| Formula | Space group | Case | Functional | Result | observed |
|---|---|---|---|---|---|
| beta-V₂O₅ | P2₁/m | temperature: 300 | r²SCAN+U+rVV10 | lattice thermal conductivity along the most conductive direction at room temperature (dispersion-corrected r2SCAN+U) 11.4 W/(m K); r2SCAN+U BTE mean phonon thermal conductivity at room temperature neglecting phonon-isotope scattering 6.66 W/(m K); four-phonon scattering fraction for heat-carrying modes at room temperature from the Boltzmann transport equation with r2SCAN+U 7.0 %; mean free path at which the normalized cumulative κph reaches 0.5 at room temperature in r²SCAN+U BTE calculations 18.7 nm; r2SCAN+U phonon thermal conductivity in the a direction at room temperature from Boltzmann transport theory 2.49 W/(m K); b-axis lattice thermal conductivity κl at room temperature from Boltzmann transport theory at the r²SCAN+U level 11.39 W/(m K) | V2O5 (Pmmn): thermal conductivity = 4.4 W/(m K) (298 K) |
| TlGeTaO₅ | Pnma | - | HSE06 hybrid DFT | calculated Eg 4.12 eV | - |